Calculations on SiHCl3 adsorbed on hydroxylated bixbyite In2O3(111), with 3.4 bridging OH per nm² (coverage 0.56 per nm², intact) with r2SCAN+rVV10 yield a substrate deformation energy E_def,sub of 0.92 eV, an E_def(adsorbate) of 2.83 eV, an E_int between the deformed adsorbate and surface of -5.24 eV, a nonlocal correlation contribution to the adsorption energy (dispersion) of -0.43 eV, a ΔZPE of adsorption of 0.04 eV and a highest harmonic vibrational frequency of the adsorbate of 2072 cm⁻¹. With r2SCAN+rVV10, we obtain for iPrOH adsorbed on Si(100)-(2×1), with one F on each dimer atom (coverage 0.85 per nm², intact) a substrate deformation energy E_def,sub of 0.07 eV, an E_def(adsorbate) of 0.03 eV, an E_int between the deformed adsorbate and surface of -0.77 eV and a nonlocal correlation contribution to the adsorption energy (dispersion) of -0.24 eV. Calculations on Si2Cl6 on clean monoclinic HfO2(001) (associative (non-dissociative) adsorption at 0.95 nm⁻²) with r2SCAN+rVV10 (remark: the surface is metastable, as it has a lower form; at best metastable, as a reacted form is lower in r2SCAN+rVV10) yield a substrate deformation energy E_def,sub of 2.79 eV, an E_def(adsorbate) of 3.83 eV, an E_int between the deformed adsorbate and surface of -9.64 eV and a nonlocal correlation contribution to the adsorption energy (dispersion) of -0.91 eV.